Computed values

1. orthorhombic AgCo$_2$CuNb$_2$ [Pmma, no. 51], +1.5% shear strain between [100] and [010]: PBEsol D(E) averaged from about 0.4 eV below to about 0.4 eV above E$_F$ 1.298 states/eV per atom, spin polarisation near the Fermi level -2.54 %, maximum local spin moment 0.460 μB, E(ε) − E(0) 0.749 meV atom⁻¹, shear stress σ$_s$ 1.170 GPa
2. monoclinic Ge$_4$Ni$_7$PdSi$_4$ [Pm, no. 6]: r²SCAN D(E) averaged from about 0.4 eV below to about 0.4 eV above E$_F$ 0.287 states/eV per atom
3. monoclinic CN$_2$Ti$_3$ [C2/m, no. 12]: LAK D(E) averaged from about 0.4 eV below to about 0.4 eV above E$_F$ 0.343 states/eV per atom
4. tetragonal CaSe$_8$Te$_2$Zn [I-4, no. 82], at 4 GPa: PBEsol D(E) averaged from about 0.4 eV below to about 0.4 eV above E$_F$ 0.466 states/eV per atom